Q: What does PBE0-D3(BJ) give for gaseous VO(NH2)3?
A: The dipole moment is 2.68 D, the highest occupied molecular orbital eigenvalue, ε_HOMO is -6.86 eV, the theoretical HOMO–LUMO gap is 5.43 eV, the zero-point vibrational energy (ZPVE) is 209.0 kJ/mol, the entropy at 298 K and standard pressure is 352 J/(mol K) and the calculated harmonic wavenumber of the strongest IR absorption band is 756 cm⁻¹.

Task: estimate the B2GP-PLYP-D3(BJ)//ωB97X-D3(BJ) result for the gas-phase dissociative electron attachment e⁻ + Mg(NH2)(OtBu) → Mg(NH2) + OtBu⁻ (remark: not checked against measurements).
Answer: thermochemical onset at 0 K 2.41 eV

Q: What does HSE06 ΔSCF on r2SCAN+rVV10 geometries give for a surface Mg atom (bonded to 5 O, and to O of the adsorbate; 0.1 Å above the adsorbate-free surface's top heavy atom; one of 2 alike) beside reacted HCOOH (split into CHO2 (on Mg) and H (on O)) on clean (100) surface of MgO (adsorbed at a surface density of 0.71 × 10¹⁴ per cm²) (remark: other products may be lower)?
A: The EB(Mg 2p3/2) − EB(substrate Mg 2p3/2) is 0.75 eV.

Q: What does a mean-field microkinetic model on RPBE//rev-vdW-DF2 (worse than guessing on published processes) give for thermal ALD of Mo on Mo(321) from MoF6, then H2 (doses: 10 Pa for 2 s then 100 Pa for 10 s, with 5 s purges) (remark: this model missed its lab check; every site acts as a step edge in the model; etching; that may be false, as this functional puts deposition too far uphill; etching may be this functional's error)?
A: The net Mo atom uptake per ALD cycle at 200 °C is -0.25 atoms/nm², the net Mo atom uptake per ALD cycle at 300 °C is -0.78 atoms/nm² and the net Mo atom uptake per ALD cycle at 400 °C is -48000 atoms/nm².